Simulation summary

Within HSE06@PBE, Cl-site Se in ordered KO3Br0.5Cl0.5 in R3m (1/4 substitution) is found to have a calculated largest Eg near the Fermi energy of 3.571 eV, a calculated ε(lowest unoccupied) − ε(highest occupied) of 1.359 eV, a total spin moment per cell of 1 μ_B and a maximum local spin moment of 0.131 μ_B.
Within r2SCAN, a neutral Th interstitial in L12 ThRh3 (32-site supercell) is found to have a near-Fermi-level density of states (DOS, window half-width ≈ 0.4 eV) of 0.911 states/eV per atom.
Within PBE, a (10-10) film of InN (about 12 Å thick, with scandium in place of the outermost indium) is found to have an E_vac − E_CBM of 2.87 eV.
Within PET-OMAD-S (machine-learned potential), a neutral Se vacancy defect in a sheet of PtSe2 (36-atom simulation cell, Se-rich chemical potentials) is found to have a defect formation enthalpy ΔHf of 1.96 eV.
PtPdTe4 in P2_1/c was studied in SevenNet-l3i5 (machine-learned potential) (remark: without LO-TO splitting), where its highest-frequency Γ mode without LO–TO splitting equals 156 cm^-1.
Te-site Sb in ordered W0.5Mo0.5Se1.5Te0.5 in P3m1 (1/4 substitution) was studied in rev-vdW-DF2, where its lattice parameter a equals 3.352 Å, its c-axis length equals 13.30 Å, its average distance from the dopant site to its 3 nearest neighbors equals 2.791 Å and its relative change in mean atomic volume equals -0.454 %.
Within PBE+D3(BJ), a sheet of ordered MnSe0.75Te0.25 in Amm2 (2L) is found to have a mean NN distance of 2.391 Å, a vertical distance between the top and bottom atoms of 9.271 Å and an average interlayer spacing of 5.895 Å.
A15 Mo3Ga in Pm-3n was studied in PBE, where its near-Fermi-level density of states (DOS, window half-width ≈ 0.4 eV) equals 0.461 states/eV per atom.
The (001) surface of InTe in Fm-3m (18.9 Å film) was studied in PBE, where its work function φ equals 4.41 eV.
TiCo3Al2 in Pmma was studied in r2SCAN, where its near-Fermi-level density of states (DOS, window half-width ≈ 0.4 eV) equals 0.339 states/eV per atom, its spin polarization ratio near the Fermi energy equals 50.20 % and its maximum local spin moment equals 0.766 μ_B.
Within r2SCAN, InGaAlAs3 in P3m1 is found to have a directionally averaged hole effective mass (harmonic mean) of 0.136 m₀.
Within PBEsol, the (0001) surface plane of 4H hexagonal Ag (16.9 Å thick film) is found to have a near-Fermi-level density of states (DOS, window half-width ≈ 0.2 eV) of 0.295 states/eV per atom.
Within PBE, Zn substituting for Ru in Ru in Fm-3m (1 in 27) is found to have a substitutional energy of 0.01 eV.
The (111) surface of antifluorite Be2B in Fm-3m (10.6 Å film) was studied in PBEsol, where its γ_surf equals 2.03 J/m^2.
A (11-20) film of CsBiF6 (about 8 Å thick, with hydrogen in place of the outermost fluorine) was studied in WC, where its E_vac − E_CBM equals 4.78 eV.
Within PET-OMat-S (machine-learned potential), ordered ScAuSn0.5Ge0.5 in P-4m2 is found to have a B0 of 86 GPa.
The (11-20) surface plane of AlBNP in P3m1 (11.1 Å thick film) was studied in MS2 (remark: doubtful: it includes the strain energy of another functional's geometry), where its γ_surf equals 1.40 J/m^2.
A neutral Ta vacancy defect in Ta2Si in I4/mcm (24-site supercell) was studied in PBEsol, where its near-Fermi-level density of states (DOS, window half-width ≈ 0.4 eV) equals 0.581 states/eV per atom.
Within HSE06@PBE, a (001) film of SiO2 (~9 Å thick) is found to have a calculated minimum direct band gap of 5.579 eV.
Within PBEsol, Ti-site Hf (site 2 of 3) in TaTi3Si4 in Pmmm (16.7% Hf doping) is found to have a lattice parameter a of 3.601 Å, a lattice parameter b of 4.394 Å, a c-axis length of 7.519 Å, an average distance from the dopant site to its 12 nearest neighbors of 2.835 Å and a relative change in mean atomic volume of 2.666 %.
Within PBEsol, Hf2NiPtGe2 in P-4m2 is found to have a directionally averaged hole effective mass (harmonic mean) of 0.468 m₀.
Within PBE, the (010) surface of AlBN2 in Cm (5.3 Å film) is found to have a calculated minimum direct band gap of 1.976 eV.
Within HSE06@PBE, the (110) surface plane of ordered Sr0.5Ca0.5Te in P4/mmm (16.2 Å thick film) is found to have an E_vac − E_VBM of 4.99 eV.
TiSn3Si4S16 in I-4m2 was studied in LDA, where its electron effective mass equals 0.68 m₀.